DFT (PBE) predicts that Rh2MnO4 in #227 has an average electron effective mass of 0.66 m0.
r2SCAN meta-GGA predicts that Zn5CdS6 in #156 (external pressure of 1.5 GPa) has an average electron effective mass of 0.20 m0.
DFT (PBE) gives MoW2O9 in #65 (+1.6% uniaxial deformation along [001], cell otherwise fixed) (remark: doubtful: the gap is so narrow that the bands may be inverted) an average electron effective mass of 0.23 m0.
DFT (PBE) predicts that ordered Sn0.5Ge0.5Se0.25Te0.75 in #8 (uniaxial strain ∥ [001]: +0.8%) has an average electron effective mass of 0.18 m0.
DFT-LDA predicts that calcite-type GaBO3 has an average electron effective mass of 0.61 m0.
r2SCAN meta-GGA gives GaBi2ScO6 in #148 (-1% biaxial strain parallel to (0001)) an average electron effective mass of 0.45 m0.
r2SCAN meta-GGA predicts that GaSc2YN4 in #123 has an average electron effective mass of 0.27 m0.
PBEsol+U predicts that AgBF4 in #63 has an average electron effective mass of 0.61 m0.
DFT-LDA gives InF3 in Pm-3m (-3% biaxial strain in the (110) plane, other dimensions held) an average electron effective mass of 0.42 m0.
DFT (PBE) gives MgSn5O6 in Cm (+0.8% uniaxial strain along [010]) (remark: doubtful) an average electron effective mass of 0.45 m0.
r2SCAN meta-GGA predicts that LaY5Al2O12 in Cm (+3.38% shear strain between [001] and [010]) has an average electron effective mass of 0.57 m0.
DFT (PBEsol) gives AlGaO3 in #8 (+2.25% biaxial strain parallel to (001)) an average electron effective mass of 0.30 m0.
GLLB-SC gives ordered SnS0.5Se0.25Te0.25 in #6 (+1% biaxial strain parallel to (100), zero out-of-plane strain) an average electron effective mass of 0.26 m0.
r2SCAN meta-GGA gives Cd3SeTe2 in #44 (+1.5% biaxial strain parallel to (010)) an average electron effective mass of 0.09 m0.
DFT-LDA gives ordered Sn0.75Ge0.25O2 in #12 (+3% biaxial strain parallel to (010)) an average electron effective mass of 0.15 m0.
r2SCAN meta-GGA predicts that rutile (TiO2) (remark: doubtful) has an average electron effective mass of 0.88 m0. Experimentally, TiO2 (anatase, I41/amd) has an electron mass of 1 m_e (approximate).
DFT (PBEsol) gives ordered Cd0.2Zn0.8S in #119 an average electron effective mass of 0.16 m0.
DFT-LDA predicts that MoSeTe in #187 has an average electron effective mass of 0.70 m0.
DFT (PBE) predicts that ordered ZrS0.5Se1.5 in #5 has an average electron effective mass of 0.98 m0.
DFT (PBE) predicts that PbTiSrBaO6 in #25 has an average electron effective mass of 0.71 m0.
DFT (PBEsol) gives NbAlO4 in #115 (remark: doubtful) an average electron effective mass of 0.68 m0.
DFT (PBEsol) gives La2ScInO6 in P21/c (+2.4% biaxial strain in the (001) plane) an average electron effective mass of 0.58 m0.
r2SCAN meta-GGA predicts that TlBiSe2 in R-3m (at 3 GPa) (remark: doubtful: the gap is so narrow that the bands may be inverted) has an average electron effective mass of 0.10 m0.
DFT (PBEsol) gives ZrHf2SiO8 in #119 (-1.5% biaxial strain parallel to (001)) an average electron effective mass of 0.56 m0.